DFT results

We ran DFT-LDA on In substituting for Al in GaAlPAs [R3m] (1 in 7) (remark: doubtful: it includes the strain energy of another functional's geometry) and found that its substitution energy is 0.8 eV.